First-principles data

At the r2SCAN ΔSCF on r2SCAN+rVV10 geometries level, an Al atom (in C4H10AlO3; bonded to O and C, and to 2 O of the surface) of the adsorbed product of the step O-AlEt2* + O3 → O-AlEt(OOOEt)* (earlier: AlEt3 monomer binds at O-H and loses Et as C2H6) on SiO2(101) (α-cristobalite, single SiOH: 4.9 nm⁻²) (adsorption density 0.61 nm⁻²) (remark: not checked against measurements; the product may have lower forms) shows a ΔEB(Al 2p3/2) vs. gas-phase Al(C2H5)3 (Al bonded to 3 C) of 0.53 eV, an initial-state part of the Al 2p3/2 shift (relative to Al bonded to 3 C in gaseous AlEt3) of 0.97 eV and a final-state (screening) part of the Al 2p3/2 shift (relative to Al bonded to 3 C in gaseous AlEt3) of -0.44 eV.